Computed values

When an O atom (bonded to 2 In, 1 Ga and 1 Zn; 3.58 Å from the defect) at interstitial H (charge -1; as a hydroxyl; nearest metals Zn at 2.4 Å, Ga at 2.5 Å, In at 2.5 Å, In at 2.8 Å and Ga at 3.2 Å) in InGaZnO₄ (amorphous, low density, 5.53 g/cm³) is calculated with r2SCAN (remark: such values missed their lab check; a learned potential made the glass; metals trap two of the electrons, and in HSE06 such forms are almost never as stable as charge +1; includes a lasting rearrangement of the glass; the sign means little, as η is near 1), the C_Q(¹⁷O) is -2.09 MHz and the quadrupolar asymmetry is 0.94.